Simulation summary

r²SCAN + SOC run on Zr₂Pd₂AlSb (#122), holes (remark: The undoped crystal's own electrons and holes change the coefficient by 10 μV/K or more up to 10¹⁹ per cm³ at 600 K and up to 10²⁰ at 900 K, and the second set's often at heavier doping and lower temperature too. Those values, of which some even have their sign reversed, hang on the gap, and on giving electrons and holes the same relaxation time. HSE06 gives these bands a gap of 0.79 eV) finished: Seebeck coefficient at 900 K and a carrier concentration of 1e+18 cm⁻³ = -222 μV K⁻¹, Seebeck coefficient at 900 K and a carrier concentration of 1e+19 cm⁻³ = -2 μV K⁻¹, Seebeck coefficient at 900 K and a carrier concentration of 1e+20 cm⁻³ = 383 μV K⁻¹, Seebeck coefficient at 900 K and a carrier concentration of 1e+21 cm⁻³ = 210 μV K⁻¹
HSE06 + SOC run on BaSi₂O₂N₂ (#60), holes finished: Seebeck coefficient at 900 K and a carrier concentration of 1e+18 cm⁻³ = 757 μV K⁻¹, Seebeck coefficient at 900 K and a carrier concentration of 1e+19 cm⁻³ = 559 μV K⁻¹, Seebeck coefficient at 900 K and a carrier concentration of 1e+20 cm⁻³ = 363 μV K⁻¹, Seebeck coefficient at 900 K and a carrier concentration of 1e+21 cm⁻³ = 185 μV K⁻¹